DFT results

1. Tl2(HF2)F (space group Immm): r²SCAN+rVV10 shifted to the HSE06 gap refractive index at 589 nm for light polarized along a 1.84, b-axis refractive index at 589 nm 1.97, n (E ∥ c, λ = 589 nm) 1.86
2. Cs2MnP2Se6 (space group P21/c): r²SCAN+rVV10 shifted to the HSE06 gap refractive index at 589 nm at 48° to the c axis 2.27, b-axis refractive index at 589 nm 2.39, index of refraction at 589 nm along a principal axis tilted 11° from a 2.54
3. RhTe6Br3 (space group R-3c): r²SCAN+rVV10 shifted to the HSE06 gap refractive index for 589 nm light polarised normal to the c axis 4.56, n (E ∥ c, λ = 589 nm) 4.88
4. AgGaAt4 (space group I-4): r²SCAN+rVV10 shifted to the HSE06 gap refractive index for 589 nm light polarised normal to the c axis 2.60, n (E ∥ c, λ = 589 nm) 2.63
5. Sc2CrNpO8 (space group Cmmm): r²SCAN shifted to the HSE06 gap refractive index at 589 nm for light polarized along a 2.60, b-axis refractive index at 589 nm 2.15, n (E ∥ c, λ = 589 nm) 2.47
6. Sr5AgO6 (space group C2/m): r²SCAN shifted to the HSE06 gap refractive index at 589 nm at 34° to the c axis 1.93, b-axis refractive index at 589 nm 3.70, index of refraction at 589 nm along a principal axis tilted 56° from a 3.74
7. BiGaO3 (space group P4mm): r²SCAN shifted to the HSE06 gap + spin-orbit coupling refractive index for 589 nm light polarised normal to the c axis 2.50, n (E ∥ c, λ = 589 nm) 2.26
8. UH2Br (space group R-3m): r²SCAN+rVV10 shifted to the HSE06 gap refractive index for 589 nm light polarised normal to the c axis 1.71, n (E ∥ c, λ = 589 nm) 2.90
9. TaNbV2O6 (space group R3): r²SCAN+U shifted to the HSE06 gap refractive index for 589 nm light polarised normal to the c axis 3.37, n (E ∥ c, λ = 589 nm) 3.40
10. Na2CaHgSb2 (space group Pmc2_1): r²SCAN shifted to the HSE06 gap + spin-orbit coupling refractive index at 589 nm for light polarized along a 3.85, b-axis refractive index at 589 nm 4.12, n (E ∥ c, λ = 589 nm) 4.23
11. Pb2OBrF (space group Cmme): r²SCAN shifted to the HSE06 gap refractive index at 589 nm for light polarized along a 2.30, b-axis refractive index at 589 nm 2.25, n (E ∥ c, λ = 589 nm) 2.26
12. CsNpBS4 (space group P2_1/m): r²SCAN shifted to the HSE06 gap b-axis refractive index at 589 nm 2.35, refractive index at 589 nm at 38° to the c axis 2.46, index of refraction at 589 nm along a principal axis tilted 22° from a 2.86